Computed values

[r²SCAN+rVV10] GdNHBr in P63mc: H 1s PDOS per atom integrated over occupied states = 0.3, barycentre of the filled part of the H 1s band referenced to the valence band edge E_v = -3.98 eV, Br 4p PDOS per atom integrated over occupied states = 5.4, barycentre of the filled part of the Br 4p band referenced to the valence band edge E_v = -2.47 eV
[r2SCAN] HfPt₉Zn₂ in P4/mmm: Hf 5d PDOS per atom integrated over occupied states = 3.0, E_F-referenced center of mass of the occupied Hf 5d partial DOS = -3.79 eV, Pt 5d PDOS per atom integrated over occupied states = 9.0, E_F-referenced center of mass of the occupied Pt 5d partial DOS = -3.41 eV, Zn 3d PDOS per atom integrated over occupied states = 10, E_F-referenced center of mass of the occupied Zn 3d partial DOS = -7.02 eV
[r2SCAN] Mg3Sc2UN6 in C2/m: Sc 3d PDOS per atom integrated over occupied states = 1.4, barycentre of the filled part of the Sc 3d band referenced to the valence band edge E_v = -2.34 eV, U 6d PDOS per atom integrated over occupied states = 2.1, barycentre of the filled part of the U 6d band referenced to the valence band edge E_v = -3.33 eV, U 5f PDOS per atom integrated over occupied states = 2.7, barycentre of the filled part of the U 5f band referenced to the valence band edge E_v = -1.49 eV
[r2SCAN] CaAgAl in Imma: Ag 4d PDOS per atom integrated over occupied states = 9.8, E_F-referenced center of mass of the occupied Ag 4d partial DOS = -5.34 eV, Al 3p PDOS per atom integrated over occupied states = 2.9, E_F-referenced center of mass of the occupied Al 3p partial DOS = -2.48 eV